Simulation summary

wurtzite ZnO in P6$_3$mc, #186, ion: H, by: interstitial, directions: 3
functional: r2SCAN (on a learned potential's structures, which DFT didn't relax again where its forces were small, with any size correction from that potential's own relaxations)
hydrogen interstitial migration energy for three-dimensional diffusion: 0.742 eV

K$_4$TeO$_4$ in P-1, #2
functional: DFT-r2SCAN
mass per unit volume: 3.19 g/cm^3
formation energy ΔE$_{cp}$ relative to the most competing phases: 22 meV atom⁻¹
atomisation energy per atom: 3.41 eV per atom

Cu$_7$AuIn$_8$S$_{16}$ in I-4, #82, non-spin-polarized
functional: r2SCANh
volume per atom: 22 Å^3/atom

Au5GeO4 in P21/c
functional: evGW0
computed band gap: 0.9 eV

Ag$_{18}$MnN$_6$Se$_5$O$_{18}$ in P1, #1
functional: HSEsol
computed band gap: 0.7 eV

ZnGa2SnP4 in I-42m
functional: G₀W₀@r2SCAN (with r2SCAN's spin-orbit coupling added)
computed E$_g$^dir (G0W0+SOC): 2.14 eV
computed difference between the direct and fundamental band gaps (G0W0+SOC): 0.00 eV

In3AlAs4 in P-43m, (331) surface
functional: r2SCAN+rVV10
remark: may be polar
surface energy σ: 0.9 J m⁻²

TiSn$_2$O$_6$ in P-42$_1$m, #113
functional: DFT-HSE06
computed band gap: 3.7 eV

LuBiO3 in R3c, neutral O vacancy, O-rich
functional: DFT-r2SCAN
formation energy: 4.7 eV

CdSnBi2 in I-42d
functional: r2SCAN+rVV10
formation energy per atom: 0.1 eV per atom

Ba4Zn4N in I4/mmm
functional: r2SCAN+rVV10
formation energy per atom: -0.3 eV per atom

FeAl$_5$(1 0 0) slab in I4/mcm, #140
functional: DFT-r2SCAN
work function Φ: 4.4 eV